Simulation summary

Calculations on the recoil ejection of Si from the surface of Si(100)-(2×1):Cl with one Cl per dimer Si atom (Si given 13.44 eV along the outward surface normal, 4 Si-Si bonds to the rest of the surface, Δz = 3.15 Å below the highest atom, 1.18 nm² cell, 0 K, single run) with r2SCAN molecular dynamics yield a normal translational energy En of Si at time 5.71 fs of 11.87 eV, a normal translational energy En of Si at time 12.03 fs of 8.99 eV, a normal translational energy En of Si at time 17.96 fs of 7.29 eV, a normal translational energy En of Si at time 25.81 fs of 5.50 eV, a normal translational energy En of Si at time 34.89 fs of 3.65 eV and a normal translational energy En of Si at time 45.49 fs of 2.35 eV.